Simulation summary

Calculations on HfV2Al4 (I4/mmm, #139) with rSCAN (remark: doubtful: it includes the strain energy of another functional's geometry) yield an energy of formation of -0.39 eV/atom.
Calculations on TaV2N3 (R32, #155) with PET-OMat-S (machine-learned potential) yield an energy of formation of -1.21 eV/atom.
With mBEEF, we obtain for Cd2SnSiP4 (I-4, #82) an energy of formation of -0.19 eV/atom.
Calculations on Cs3RbNa2Sb2 (P3m1, #156) with SG4 yield an energy of formation of -0.36 eV/atom.
With PET-OMAD-S+D3(BJ) (machine-learned potential), we obtain for RbLi2BN2 (I4/mmm, #139) an energy of formation of -0.85 eV/atom.
Calculations on LaRu2SiP (I4mm, #107) with PET-OMat-S (machine-learned potential) yield an energy of formation of -0.98 eV/atom.
With r2SCAN, we obtain for Zn2Si2P2SbAs (P1) an energy of formation of -0.24 eV/atom.
With mBEEF, we obtain for VGe2 (I4/mmm) an energy of formation of -0.18 eV/atom.
With PBEsol, we obtain for TiAu4 (I4/m) an energy of formation of -0.33 eV/atom.
With r2SCAN, we obtain for CrMn2Ga (Fm-3m, #225) (remark: doubtful: the run may have ended in a false, metastable or unconverged electronic or spin state) an energy of formation of 0.23 eV/atom.
Calculations on Ga3BP4 (Amm2, #38) with LDA (remark: doubtful: it includes the strain energy of another functional's geometry) yield an energy of formation of -0.23 eV/atom.
With PBEsol, we obtain for HfSH2 (R3m) an energy of formation of -0.99 eV/atom.
With PBEsol, we obtain for MgMn3SeTe3 (C2, #5) an energy of formation of -0.23 eV/atom.
With r2SCAN+rVV10, we obtain for CaMg5Se6 (C2/m, #12) an energy of formation of -1.60 eV/atom.
With LDA, we obtain for Y2Sc2Si2N (I4/mmm, #139) an energy of formation of -1.30 eV/atom.
Calculations on Ir3S8 (R-3, #148) with LDA (remark: doubtful: it includes the strain energy of another functional's geometry) yield an energy of formation of -0.57 eV/atom.
Calculations on Ti4Si3Pt (Cmmm, #65) with optB88-vdW (remark: doubtful: it includes the strain energy of another functional's geometry) yield an energy of formation of -0.62 eV/atom.
With PBEsol, we obtain for TiZrSnC (P-6m2, #187) an energy of formation of -0.83 eV/atom.
With PET-OMat-S (machine-learned potential), we obtain for PbSnS2 (R-3m, #166) an energy of formation of -0.49 eV/atom.
With PBEsol, we obtain for BaNiSn3 (I4mm, #107) an energy of formation of -0.55 eV/atom.
Calculations on beryllium sulfide (P4_2/mnm, #136) with WC yield an energy of formation of -1.07 eV/atom. In experiments on BeS (F-43m), the formation enthalpy is -56.1 kcal/mol (298 K).
With optB88-vdW, we obtain for V4GaC2P (P-6m2, #187) an energy of formation of -0.66 eV/atom.
With PET-OMat-S (machine-learned potential), we obtain for MgCd2Te3 (Cc, #9) an energy of formation of -0.60 eV/atom.
Calculations on Ca4Au4AsP3 (Imm2) with PET-OMat-S+D3(BJ) (machine-learned potential) yield an energy of formation of -0.91 eV/atom.
Calculations on MoGaB4 (Immm, #71) with PET-OMat-S (machine-learned potential) yield an energy of formation of 0.06 eV/atom.
With MS2, we obtain for CsKAg2O4 (C2) an energy of formation of -0.79 eV/atom.
With HSE06, we obtain for Nb2ZrTiN4 (P3m1) (remark: doubtful: it includes the strain energy of another functional's geometry) an energy of formation of -1.48 eV/atom.
With r2SCAN+rVV10, we obtain for Ni2RhAl (P4/mmm, #123) an energy of formation of -0.45 eV/atom.
With r2SCAN, we obtain for Na2TlPSe4 (I-42m, #121) an energy of formation of -0.72 eV/atom.
Calculations on LaYRu2Ge2Si4 (Amm2, #38) with PBEsol yield an energy of formation of -0.72 eV/atom.
With r2SCAN+SOC, we obtain for Y2N (R-3m, #166) an energy of formation of -1.24 eV/atom.
With MS-B86bl, we obtain for KSbF6 (R-3) an energy of formation of -2.44 eV/atom.